Relaxed structures from a DFT study of these cases:
- Ge on Ga's site with added H near the interface of Si3N4 on the polar faces of GaN
- Ge on Ga's site near the interface of Si3N4 on the polar faces of GaN

They can include metastable forms and reference structures, such as a clean host or a free molecule. Learned potentials proposed many of the starting structures, and made any amorphous part.

A periodic cell (Ga74GeH22N146Si50, charge +2), relaxed in r2SCAN:
293
Lattice="11.4786 0 0 -0.4415 11.4701 0 -0.2932 -0.2245 23.9293" pbc="T T T"
H 7.197 10.346 0.014
N 10.156 1.233 0.441
N 0.026 6.624 0.554
N 9.178 4.395 0.677
N 1.681 0.435 0.844
N 6.986 1.967 0.808
N 3.833 2.712 0.838
N 0.76 3.557 0.832
N 6.122 4.979 0.754
N 2.165 8.857 0.809
N 10.528 9.628 0.797
N 4.297 11.094 0.785
N 3.058 5.766 0.861
N 8.301 7.353 0.943
N 5.248 8.078 0.876
N 7.403 10.415 1.001
Ga 8.733 2.494 1.234
Ga 0.395 1.677 1.348
Ga 1.793 7.028 1.325
Ga 10.133 7.828 1.343
Ga 9.215 10.982 1.282
Ga 6.513 0.28 1.447
Ga 3.37 0.904 1.446
Ga 5.681 3.173 1.395
Ga 10.943 4.856 1.39
Ga 7.834 5.543 1.427
Ga 4.752 6.259 1.395
Ga 0.844 10.182 1.352
Ga 2.577 4.078 1.453
Ga 6.978 8.627 1.515
Ga 3.909 9.342 1.48
N 0.348 1.73 3.341
N 8.789 2.498 3.271
N 10.96 4.802 3.316
N 1.715 7.094 3.326
N 0.82 10.124 3.345
N 9.2 10.948 3.28
N 6.524 0.196 3.407
N 3.466 0.946 3.407
N 5.642 3.254 3.365
N 2.563 3.999 3.405
N 7.857 5.52 3.354
N 4.816 6.316 3.376
N 10.094 7.835 3.371
N 6.971 8.627 3.432
N 3.896 9.366 3.408
Ga 7.004 1.996 3.949
Ga 0.003 6.539 3.921
Ga 8.258 7.306 3.917
Ga 10.531 9.7 3.889
Ga 1.681 0.451 3.977
Ga 10.082 1.241 3.986
Ga 3.894 2.731 4.021
Ga 0.804 3.492 3.988
Ga 9.203 4.256 3.966
Ga 6.085 5.015 4.008
Ga 3.034 5.798 3.965
Ga 5.207 8.084 4.043
Ga 2.118 8.863 4.008
Ga 7.443 10.431 3.991
Ga 4.336 11.158 4.05
N 7.004 1.986 5.929
N 9.212 4.27 5.926
N 3.018 5.805 5.94
N -0.034 6.538 5.91
N 8.281 7.321 5.9
N 10.521 9.641 5.915
N 1.676 0.441 5.972
N 10.09 1.206 5.97
N 3.893 2.739 5.978
N 0.805 3.502 5.953
N 6.106 5.027 5.956
Ga 10.079 7.808 5.953
N 5.217 8.098 5.985
N 2.115 8.877 5.974
N 7.458 10.411 5.962
N 4.34 11.158 6.001
Ga 6.554 0.213 6.594
Ga 3.443 0.964 6.618
Ga 0.378 1.729 6.625
Ga 8.755 2.486 6.581
Ga 5.665 3.239 6.587
Ga 2.574 4.022 6.595
Ga 10.972 4.764 6.586
Ga 7.871 5.527 6.554
Ga 4.781 6.298 6.592
Ga 1.725 7.085 6.586
Ga 6.983 8.634 6.568
Ga 3.889 9.376 6.608
Ga 0.802 10.143 6.609
Ga 9.209 10.903 6.602
H 10.239 8.318 7.827
N 8.761 2.503 8.538
N 5.67 3.243 8.54
N 10.988 4.818 8.537
N 7.892 5.587 8.492
N 4.791 6.297 8.541
N 1.717 7.102 8.529
N 6.994 8.641 8.513
N 6.563 0.197 8.561
N 3.445 0.966 8.576
N 0.388 1.742 8.603
N 2.576 4.027 8.556
N 3.874 9.369 8.55
N 0.751 10.15 8.639
N 9.266 10.883 8.617
N 10.137 8.025 8.795
Ga 9.205 4.312 9.139
Ga 5.218 8.089 9.145
Ga 10.091 1.272 9.22
Ga 6.99 1.989 9.197
Ga 3.9 2.76 9.222
Ga 6.126 5.022 9.163
Ga 3.024 5.801 9.204
Ga -0.002 6.577 9.183
Ga 8.273 7.358 9.155
Ga 7.428 10.399 9.218
Ga 4.323 11.149 9.187
Ga 1.72 0.487 9.306
Ga 0.839 3.53 9.254
Ga 2.144 8.854 9.252
Ge 10.568 9.794 9.425
N 8.342 7.384 11.049
N 10.06 1.252 11.149
N 9.2 4.354 11.055
N 6.144 4.991 11.108
N 3.006 5.81 11.144
N -0.053 6.636 11.079
N 5.248 8.055 11.075
N 4.276 11.1 11.116
N 6.994 1.97 11.158
N 3.896 2.763 11.171
N 0.828 3.533 11.244
N 2.148 8.838 11.192
N 7.429 10.402 11.171
N 1.712 0.433 11.269
N 10.55 9.764 11.319
Ga 6.466 0.172 11.731
Ga 8.766 2.583 11.713
Ga 10.961 4.864 11.684
Ga 7.865 5.624 11.74
Ga 4.799 6.258 11.716
Ga 6.991 8.595 11.727
Ga 5.665 3.224 11.79
Ga 1.687 7.05 11.846
Ga 10.087 7.876 11.757
Ga 3.944 9.291 11.773
Ga 3.491 0.977 11.88
Ga 0.352 1.723 11.874
Ga 2.609 4.058 11.939
Ga 9.084 11.049 11.937
Ga 0.986 10.125 12.063
H 3.697 1.104 13.449
H 0.209 1.505 13.403
N 6.109 0.013 13.558
N 8.95 2.961 13.557
N 10.796 5.21 13.6
N 8.09 5.788 13.643
N 5.02 6.107 13.604
N 10.004 7.84 13.635
N 6.986 8.289 13.602
N 4.064 8.689 13.748
N 2.956 4.284 13.802
N 1.406 7.134 13.75
N 9.039 -0.012 13.937
N 5.586 3.135 13.87
H -0.013 4.545 14.031
N 1.569 9.819 13.964
H 6.558 3.389 14.089
Si 9.153 4.582 14.102
H 4.268 9.622 14.143
Si 8.403 7.432 14.166
Si 5.499 7.612 14.21
Si -0.212 6.845 14.284
Si 4.561 4.654 14.367
H 0.454 2.658 14.465
Si 2.392 8.335 14.499
H 9.338 10.969 14.503
Si 5.621 1.339 14.607
Si 6.965 11.172 14.63
Si 8.846 1.728 14.726
N 0.554 3.409 15.151
N 7.275 1.373 15.292
Si 2.18 3.909 15.275
Si 0.895 10.602 15.264
N 1.524 0.808 15.505
N 10.67 10.645 15.679
N 3.375 2.74 15.846
N 9.206 4.325 15.762
N 4.665 0.461 15.907
N 10.109 1.838 15.911
N 5.697 7.649 15.914
N 8.474 7.864 15.863
N 6.593 10.171 15.932
N -0.385 6.792 16.023
N 4.715 4.834 16.093
Si 10.622 3.462 16.186
N 2.809 8.042 16.175
Si -0.096 0.804 16.293
Si 3.025 1.179 16.282
H 9.038 5.106 16.385
N 1.957 5.26 16.398
Si 7.042 8.587 16.455
Si 9.807 7.584 16.912
Si 4.379 7.926 16.914
N 1.288 10.022 16.894
Si 5.276 10.863 16.931
Si 4.543 3.341 16.989
H 6.44 2.071 17.085
Si 3.45 5.394 17.21
Si 0.506 5.752 17.163
Si -0.365 10.193 17.304
N 4.249 9.577 17.535
N 11.083 4.209 17.623
Si 2.512 9.169 17.613
N 5.699 2.36 17.728
H 6.811 6.041 17.843
N 2.593 1.35 17.926
N 10.304 8.913 17.949
N -0.14 0.312 18.008
N 9.398 6.429 18.094
N 4.065 6.697 18.108
N 6.857 0.116 18.18
N 3.496 3.999 18.2
N 7.087 8.763 18.162
H 2.056 0.605 18.343
N 0.606 6.747 18.596
H 8.737 2.137 18.672
Si 7.927 5.985 18.801
Si 2.672 2.727 18.937
Si 7.375 10.356 18.891
N 9.647 2.201 19.122
Si 10.065 3.881 19.061
Si 5.914 1.268 19.16
N 8.357 4.42 19.34
N 2.109 8.848 19.342
Si 10.363 0.679 19.421
Si 10.567 6.507 19.38
N 8.982 10.667 19.51
Si 6.503 8.118 19.727
Si 10.113 9.292 19.655
Si 4.278 6.271 19.833
Si 1.608 7.265 19.948
N 4.98 -0.077 19.959
N 1.3 3.023 19.968
N 3.817 2.29 20.117
N 10.931 4.974 20.085
N 5.429 4.895 20.173
N 2.567 5.856 20.279
N 7.499 6.854 20.256
N 9.899 7.766 20.326
N 4.895 7.918 20.281
N 6.644 9.745 20.328
N 6.403 2.465 20.377
Si 7.115 4.03 20.435
N 2.144 0.313 20.508
Si 1.13 4.65 20.615
N -0.026 9.882 20.611
Si 1.718 10.059 20.591
Si 3.777 0.733 20.796
Si 4.896 3.359 20.755
Si 4.782 9.727 20.811
N 10.991 0.931 21.135
Si 1.132 1.591 21.051
H -0.386 10.696 21.125
Si 8.692 7.368 21.476
H 0.165 8.232 21.53
N 0.705 7.366 21.572
N 3.137 9.868 21.688
Si 7.264 10.085 21.924
N 8.365 0.279 22.146
N 7.36 4.298 22.175
N 0.776 4.826 22.329
N 8.207 8.736 22.343
N 4.51 3.634 22.413
N 9.544 6.022 22.372
N 5.532 10.14 22.417
H 7.556 0.83 22.458
N 4.077 0.935 22.476
Si 9.802 1.256 22.482
N 1.674 2.292 22.538
N 10.12 3.029 22.517
H 5.491 6.125 22.563
Si -0.167 6.232 22.641
Si 8.966 4.389 22.825
Si 5.779 4.723 22.927
Si 3.425 2.402 23.041
Si 0.38 3.344 23.034
Si 4.05 10.824 22.957
H 1.94 8.638 23.716
H 10.15 9.367 23.704
H 4.98 7.908 23.785
H 7.975 7.291 23.858

A periodic cell (Ga74GeH22N146Si50, charge +2), relaxed in r2SCAN:
293
Lattice="11.4786 0 0 -0.4415 11.4701 0 -0.2932 -0.2245 23.9293" pbc="T T T"
H 7.229 10.296 0.032
N 10.158 1.232 0.452
N 0.031 6.629 0.552
N 9.182 4.404 0.696
N 6.992 1.967 0.811
N 3.838 2.714 0.849
N 0.759 3.566 0.846
N 6.129 4.982 0.772
N 2.165 8.857 0.836
N 10.536 9.635 0.789
N 4.302 11.092 0.792
N 1.684 0.434 0.862
N 3.055 5.777 0.879
N 8.3 7.355 0.935
N 5.264 8.079 0.901
N 7.413 10.402 1.02
Ga 8.738 2.5 1.247
Ga 10.131 7.836 1.342
Ga 9.227 10.973 1.307
Ga 6.527 0.274 1.447
Ga 0.398 1.681 1.358
Ga 5.69 3.174 1.406
Ga 10.948 4.876 1.42
Ga 4.752 6.262 1.412
Ga 1.781 7.029 1.363
Ga 0.839 10.181 1.381
Ga 3.374 0.903 1.455
Ga 2.58 4.084 1.463
Ga 7.843 5.559 1.461
Ga 3.916 9.337 1.49
Ga 6.996 8.613 1.563
N 0.351 1.742 3.348
N 8.793 2.505 3.277
N 10.963 4.834 3.347
N 10.101 7.844 3.316
N 9.215 10.937 3.3
N 6.533 0.195 3.409
N 3.473 0.947 3.415
N 5.653 3.261 3.374
N 2.567 4.002 3.412
N 7.873 5.549 3.389
N 4.813 6.316 3.391
N 1.689 7.088 3.36
N 3.907 9.361 3.416
N 0.812 10.121 3.369
N 7 8.611 3.475
Ga 10.523 9.644 3.95
Ga 1.679 0.451 3.969
Ga 10.084 1.236 3.979
Ga 7.009 1.997 3.95
Ga 3.9 2.737 4.017
Ga 0.8 3.514 3.987
Ga 9.207 4.266 3.977
Ga 6.099 5.029 4.015
Ga 3.023 5.805 3.972
Ga -0.055 6.602 4.01
Ga 8.348 7.332 4.011
Ga 2.122 8.858 4.009
Ga 7.453 10.427 3.999
Ga 4.345 11.153 4.045
Ga 5.226 8.08 4.053
N 7.003 1.985 5.936
N 9.211 4.271 5.939
N 10.52 9.644 5.931
N 1.683 0.454 5.972
N 10.084 1.218 5.963
N 3.9 2.745 5.977
N 0.805 3.517 5.952
N 6.112 5.031 5.966
N 3.019 5.803 5.95
N -0.072 6.586 5.976
N 8.342 7.343 5.971
N 5.223 8.093 5.997
N 2.127 8.871 5.975
N 7.456 10.412 5.971
N 4.347 11.152 5.999
Ga 6.559 0.209 6.588
Ga 3.458 0.966 6.582
Ga 0.368 1.744 6.589
Ga 8.754 2.492 6.577
Ga 5.67 3.243 6.583
Ga 2.575 4.022 6.587
Ga 10.972 4.788 6.58
Ga 7.879 5.547 6.555
Ga 4.782 6.295 6.591
Ga 1.714 7.078 6.584
Ga 10.098 7.878 6.57
Ga 6.997 8.622 6.568
Ga 3.893 9.367 6.601
Ga 0.801 10.139 6.561
Ga 9.215 10.908 6.578
N 8.757 2.482 8.543
N 5.662 3.231 8.546
N 10.981 4.801 8.543
N 7.882 5.566 8.502
N 4.788 6.283 8.547
N 1.717 7.084 8.537
N 6.99 8.627 8.523
N 6.557 0.186 8.564
N 3.462 0.956 8.555
N 0.375 1.743 8.577
N 2.574 4.011 8.559
N 10.117 7.956 8.577
N 3.875 9.355 8.553
N 0.757 10.125 8.598
N 9.257 10.868 8.605
Ga 1.718 0.477 9.138
Ga 9.198 4.297 9.128
Ga -0.039 6.589 9.141
Ga 8.305 7.347 9.123
Ga 5.223 8.073 9.137
Ga 10.088 1.246 9.203
Ga 6.985 1.976 9.186
Ga 3.896 2.748 9.207
Ga 0.829 3.53 9.231
Ga 6.124 5.011 9.157
Ga 3.02 5.789 9.194
Ga 2.14 8.836 9.227
Ga 7.424 10.383 9.2
Ga 4.326 11.129 9.168
Ge 10.541 9.665 9.262
H 0.649 -0.074 10.962
N 8.334 7.367 11.032
N 9.187 4.338 11.052
N 6.127 4.963 11.114
N 3.014 5.776 11.141
N -0.057 6.634 11.055
N 5.246 8.036 11.074
N 4.245 11.08 11.112
N 1.551 0.38 11.161
N 10.057 1.246 11.15
N 6.976 1.955 11.155
N 3.861 2.703 11.174
N 0.82 3.554 11.239
N 2.16 8.794 11.185
N 10.556 9.729 11.245
N 7.41 10.394 11.167
Ga 6.453 0.164 11.731
Ga 8.743 2.574 11.704
Ga 10.939 4.88 11.663
Ga 7.854 5.61 11.729
Ga 4.798 6.241 11.716
Ga 10.072 7.855 11.728
Ga 6.99 8.576 11.712
Ga 5.645 3.199 11.783
Ga 1.687 6.998 11.829
Ga 3.946 9.259 11.77
Ga 3.489 0.928 11.873
Ga 0.287 1.83 11.907
Ga 2.607 4.042 11.945
Ga 9.078 11.02 11.901
Ga 0.97 9.927 12.14
H 3.297 0.948 13.405
H 0.292 1.476 13.407
N 8.962 2.947 13.55
N 6.091 0.053 13.567
N 10.794 5.204 13.589
N 8.092 5.781 13.635
N 5.022 6.1 13.606
N 10.007 7.837 13.617
N 6.987 8.285 13.594
N 1.405 7.115 13.738
N 2.959 4.278 13.804
N 4.061 8.676 13.751
N 9.037 -0.024 13.925
N 5.579 3.12 13.882
H -0.011 4.539 14.013
N 1.558 9.781 13.992
H 6.556 3.385 14.067
Si 9.155 4.574 14.094
Si 8.406 7.429 14.159
Si 5.505 7.605 14.211
H 4.256 9.608 14.152
Si -0.217 6.837 14.277
Si 4.56 4.652 14.376
H 0.468 2.648 14.48
Si 2.4 8.295 14.512
H 9.329 10.948 14.492
Si 6.963 11.164 14.623
Si 5.675 1.363 14.665
Si 8.87 1.715 14.722
N 0.559 3.41 15.15
N 7.309 1.366 15.314
Si 2.183 3.91 15.28
Si 0.894 10.589 15.285
N 1.534 0.795 15.514
N 10.672 10.64 15.689
N 3.378 2.739 15.847
N 9.208 4.316 15.755
N 4.679 0.474 15.916
N 10.128 1.833 15.904
N 5.702 7.645 15.914
N 8.478 7.864 15.857
N 6.59 10.168 15.927
N -0.385 6.79 16.017
N 4.712 4.835 16.098
Si 10.627 3.46 16.186
N 2.813 8.026 16.183
Si -0.089 0.797 16.308
Si 3.032 1.18 16.291
H 9.032 5.094 16.378
N 1.958 5.261 16.399
Si 7.046 8.585 16.457
Si 9.807 7.58 16.913
Si 4.387 7.92 16.92
N 1.289 10.006 16.904
Si 5.281 10.861 16.941
Si 4.543 3.344 16.998
H 6.463 2.096 17.114
Si 3.447 5.395 17.218
Si 0.506 5.751 17.166
Si -0.365 10.187 17.318
N 4.248 9.574 17.529
N 11.084 4.208 17.622
Si 2.515 9.158 17.627
N 5.702 2.37 17.739
H 6.817 6.036 17.845
N 2.596 1.35 17.932
N -0.135 0.308 18.017
N 10.298 8.909 17.953
N 9.401 6.424 18.093
N 4.071 6.695 18.115
N 6.853 0.117 18.183
N 3.491 3.998 18.203
N 7.087 8.766 18.162
H 2.069 0.601 18.356
N 0.609 6.749 18.594
H 8.724 2.138 18.717
Si 7.93 5.981 18.806
Si 2.676 2.725 18.95
Si 7.375 10.358 18.897
N 9.655 2.2 19.12
Si 10.067 3.881 19.065
Si 5.907 1.27 19.173
N 8.361 4.417 19.348
N 2.113 8.844 19.35
Si 10.367 0.679 19.435
Si 10.571 6.506 19.383
N 8.983 10.668 19.511
Si 6.507 8.119 19.734
Si 10.11 9.289 19.662
Si 4.283 6.269 19.845
N 4.979 -0.08 19.963
N 1.307 3.02 19.979
Si 1.609 7.262 19.956
N 3.834 2.284 20.115
N 10.938 4.972 20.084
N 5.432 4.892 20.177
N 2.57 5.853 20.28
N 7.502 6.853 20.256
N 9.9 7.762 20.328
N 4.898 7.918 20.285
N 6.645 9.747 20.331
N 6.411 2.464 20.386
Si 7.121 4.031 20.45
N 2.145 0.314 20.515
Si 1.133 4.647 20.626
N -0.026 9.883 20.609
Si 1.72 10.059 20.6
Si 3.779 0.729 20.807
Si 4.903 3.358 20.768
Si 4.783 9.726 20.82
N 10.992 0.93 21.146
Si 1.133 1.591 21.067
H -0.386 10.696 21.126
Si 8.697 7.365 21.483
H 0.166 8.228 21.531
N 0.707 7.363 21.571
N 3.139 9.871 21.692
Si 7.264 10.089 21.931
N 8.365 0.281 22.153
N 7.364 4.301 22.187
N 0.779 4.825 22.334
N 8.21 8.74 22.335
N 4.515 3.633 22.423
N 9.55 6.021 22.373
N 5.533 10.14 22.42
H 7.559 0.828 22.481
N 4.079 0.935 22.483
Si 9.803 1.256 22.504
N 10.12 3.03 22.529
N 1.675 2.293 22.551
H 5.491 6.122 22.573
Si -0.161 6.232 22.655
Si 8.97 4.393 22.845
Si 5.785 4.724 22.948
Si 4.053 10.824 22.969
Si 3.428 2.402 23.055
Si 0.38 3.348 23.05
H 1.931 8.629 23.743
H 10.171 9.392 23.696
H 5.012 7.91 23.81
H 7.95 7.287 23.853

A periodic cell (Ga74GeH22N146Si50, charge +1, net moment 1 μB), relaxed in r2SCAN:
293
Lattice="11.4786 0 0 -0.4415 11.4701 0 -0.2932 -0.2245 23.9293" pbc="T T T"
H 7.197 10.316 0.024
N 10.152 1.233 0.445
N 0.026 6.627 0.55
N 9.179 4.404 0.69
N 1.675 0.433 0.845
N 6.981 1.969 0.801
N 3.83 2.714 0.845
N 0.755 3.564 0.84
N 6.123 4.983 0.768
N 2.154 8.857 0.829
N 10.525 9.635 0.78
N 4.294 11.092 0.788
N 3.046 5.776 0.871
N 8.291 7.354 0.923
N 5.247 8.079 0.889
N 7.4 10.407 1.009
Ga 8.728 2.5 1.241
Ga 10.122 7.836 1.335
Ga 9.215 10.974 1.3
Ga 6.514 0.279 1.447
Ga 0.392 1.68 1.355
Ga 5.68 3.175 1.405
Ga 10.944 4.873 1.417
Ga 4.741 6.262 1.409
Ga 1.774 7.03 1.363
Ga 0.828 10.182 1.375
Ga 3.362 0.903 1.451
Ga 2.573 4.085 1.464
Ga 7.836 5.558 1.454
Ga 6.982 8.615 1.544
Ga 3.902 9.339 1.488
N 0.34 1.744 3.336
N 8.777 2.508 3.265
N 10.952 4.832 3.34
N 10.086 7.844 3.306
N 9.197 10.94 3.289
N 6.509 0.202 3.4
N 3.453 0.95 3.407
N 5.634 3.263 3.369
N 2.553 4.005 3.41
N 7.856 5.548 3.377
N 4.795 6.319 3.384
N 1.677 7.093 3.353
N 3.887 9.366 3.411
N 0.796 10.124 3.358
N 6.978 8.612 3.453
Ga 6.994 2.001 3.948
Ga 10.508 9.647 3.945
Ga 1.662 0.452 3.975
Ga 10.072 1.244 3.971
Ga 3.882 2.736 4.024
Ga 0.787 3.511 3.993
Ga 9.194 4.268 3.971
Ga 6.081 5.031 4.011
Ga 3.006 5.808 3.978
Ga -0.066 6.6 4.003
Ga 8.325 7.333 3.994
Ga 5.204 8.085 4.049
Ga 2.102 8.864 4.013
Ga 7.427 10.428 3.981
Ga 4.321 11.159 4.049
N 10.07 1.233 5.943
N 6.984 1.992 5.924
N 9.194 4.277 5.928
N 2.994 5.811 5.95
N 8.308 7.342 5.943
N 10.496 9.647 5.92
N 7.415 10.415 5.94
N 1.659 0.455 5.964
N 3.875 2.744 5.979
N 0.788 3.511 5.954
N 6.087 5.034 5.957
N -0.084 6.582 5.959
N 5.193 8.099 5.99
N 2.099 8.883 5.975
N 4.313 11.161 5.997
Ga 7.856 5.546 6.545
Ga 10.069 7.864 6.533
Ga 9.173 10.925 6.532
Ga 6.527 0.217 6.58
Ga 3.421 0.968 6.615
Ga 0.356 1.736 6.614
Ga 8.736 2.498 6.572
Ga 5.648 3.245 6.583
Ga 2.554 4.029 6.597
Ga 10.957 4.787 6.581
Ga 4.758 6.3 6.594
Ga 1.693 7.092 6.595
Ga 6.97 8.626 6.554
Ga 3.865 9.378 6.611
Ga 0.776 10.152 6.583
N 6.518 0.204 8.546
N 8.739 2.491 8.532
N 5.643 3.236 8.537
N 10.969 4.804 8.538
N 7.857 5.557 8.484
N 4.762 6.29 8.545
N 1.695 7.111 8.546
N 10.07 7.925 8.509
N 6.959 8.628 8.503
N 9.183 10.895 8.514
N 3.406 0.96 8.574
N 0.363 1.731 8.595
N 2.552 4.028 8.56
N 3.842 9.369 8.558
N 0.696 10.132 8.619
Ga 9.185 4.302 9.125
Ga -0.06 6.598 9.134
Ga 8.268 7.337 9.106
Ga 5.193 8.082 9.135
Ge 10.432 9.657 9.128
Ga 10.069 1.242 9.186
Ga 6.969 1.985 9.186
Ga 3.873 2.757 9.212
Ga 0.815 3.522 9.247
Ga 6.101 5.015 9.155
Ga 2.991 5.807 9.211
Ga 7.374 10.394 9.174
Ga 4.289 11.15 9.181
Ga 1.677 0.461 9.308
Ga 2.104 8.868 9.273
N 9.195 4.347 11.048
N -0.061 6.65 11.05
N 8.29 7.333 11.012
N 10.148 9.643 10.999
N 10.049 1.232 11.123
N 6.124 4.982 11.105
N 5.244 8.033 11.067
N 7.329 10.399 11.132
N 4.25 11.108 11.116
N 6.987 1.969 11.155
N 3.898 2.793 11.164
N 0.817 3.53 11.241
N 2.983 5.822 11.157
N 2.176 8.867 11.224
N 1.742 0.478 11.263
H -0.438 9.941 11.458
Ga 6.425 0.18 11.725
Ga 8.769 2.578 11.696
Ga 10.963 4.87 11.659
Ga 7.843 5.6 11.729
Ga 4.784 6.248 11.717
Ga 10.023 7.811 11.701
Ga 6.983 8.574 11.7
Ga 5.664 3.227 11.784
Ga 1.673 7.092 11.844
Ga 3.978 9.279 11.769
Ga 3.502 1.022 11.863
Ga 0.345 1.707 11.87
Ga 2.594 4.069 11.937
Ga 8.97 11.052 11.851
Ga 1.222 10.214 12.315
H 3.72 1.127 13.439
H 0.185 1.538 13.401
N 8.971 2.956 13.543
N 6.106 0.005 13.561
N 10.823 5.221 13.588
N 8.115 5.785 13.634
N 5.051 6.083 13.605
N 10.02 7.846 13.595
N 7.013 8.281 13.589
N 2.966 4.282 13.806
N 1.426 7.183 13.764
N 4.13 8.643 13.762
N 9.036 -0.023 13.904
N 5.595 3.125 13.876
H 0.016 4.558 14.011
H 6.568 3.382 14.086
Si 9.18 4.578 14.086
H 4.326 9.581 14.146
N 1.842 9.866 14.139
Si 8.431 7.432 14.151
Si 5.545 7.583 14.212
Si -0.193 6.866 14.272
Si 4.574 4.641 14.37
H 9.35 10.944 14.424
H 0.471 2.662 14.452
Si 5.632 1.335 14.609
Si 2.483 8.306 14.553
Si 6.973 11.166 14.622
Si 8.865 1.717 14.707
N 0.572 3.404 15.149
N 7.294 1.367 15.28
Si 2.195 3.905 15.28
Si 0.983 10.596 15.34
N 1.552 0.81 15.53
N 9.228 4.315 15.748
N 10.739 10.61 15.691
N 4.69 0.467 15.927
N 10.13 1.819 15.893
N 3.397 2.742 15.854
N 5.739 7.631 15.922
N 8.505 7.873 15.852
N 6.613 10.169 15.932
N -0.368 6.797 16.017
N 4.729 4.837 16.097
Si 10.64 3.447 16.177
N 2.855 7.994 16.227
Si -0.078 0.783 16.285
Si 3.053 1.184 16.299
H 9.062 5.096 16.37
N 1.971 5.251 16.408
Si 7.073 8.587 16.454
Si 9.828 7.586 16.91
Si 4.433 7.907 16.94
Si 5.3 10.86 16.937
Si 4.563 3.346 16.998
N 1.336 10.024 16.972
H 6.457 2.073 17.091
Si 3.466 5.396 17.218
Si 0.517 5.748 17.162
Si -0.33 10.185 17.331
N 4.29 9.563 17.549
N 11.09 4.202 17.617
N 5.722 2.367 17.738
Si 2.559 9.143 17.651
H 6.831 6.035 17.841
N 2.62 1.352 17.941
N -0.133 0.31 18.009
N 10.322 8.907 17.958
N 9.416 6.427 18.091
N 4.111 6.679 18.132
N 6.877 0.117 18.186
N 3.513 4 18.209
N 7.112 8.761 18.164
H 2.088 0.601 18.355
N 0.625 6.741 18.599
H 8.743 2.133 18.681
Si 7.944 5.982 18.801
Si 2.69 2.729 18.948
Si 7.392 10.354 18.897
N 9.658 2.197 19.121
Si 10.076 3.877 19.058
Si 5.931 1.268 19.168
N 8.37 4.417 19.345
Si 10.376 0.677 19.425
Si 10.584 6.503 19.381
N 2.144 8.827 19.371
N 8.997 10.663 19.517
Si 6.52 8.117 19.733
Si 10.125 9.286 19.662
Si 4.301 6.262 19.853
N 4.993 -0.076 19.964
N 1.314 3.017 19.973
Si 1.624 7.251 19.964
N 3.832 2.292 20.129
N 10.945 4.968 20.082
N 5.447 4.888 20.188
N 2.584 5.844 20.289
N 7.515 6.85 20.254
N 9.915 7.759 20.329
N 4.915 7.914 20.296
N 6.655 9.746 20.329
N 6.42 2.462 20.388
Si 7.129 4.031 20.447
N 2.157 0.308 20.517
Si 1.14 4.641 20.624
N -0.01 9.878 20.61
Si 1.736 10.052 20.603
Si 3.79 0.732 20.804
Si 4.914 3.354 20.773
Si 4.797 9.726 20.82
N 11 0.928 21.141
Si 1.142 1.587 21.06
H -0.368 10.696 21.12
Si 8.707 7.362 21.479
H 0.18 8.224 21.534
N 0.718 7.357 21.578
N 3.153 9.868 21.697
Si 7.275 10.087 21.928
N 8.373 0.279 22.146
N 7.368 4.3 22.185
N 0.782 4.821 22.332
N 8.219 8.737 22.331
N 4.521 3.632 22.425
N 9.555 6.017 22.37
N 5.544 10.144 22.421
H 7.566 0.824 22.477
N 4.087 0.936 22.482
Si 9.808 1.255 22.497
N 1.679 2.292 22.546
N 10.123 3.029 22.523
H 5.498 6.123 22.571
Si -0.157 6.228 22.654
Si 8.972 4.391 22.842
Si 5.788 4.724 22.945
Si 0.382 3.344 23.046
Si 4.059 10.825 22.967
Si 3.43 2.402 23.052
H 1.921 8.628 23.736
H 10.157 9.391 23.688
H 7.944 7.285 23.841
H 4.987 7.908 23.798
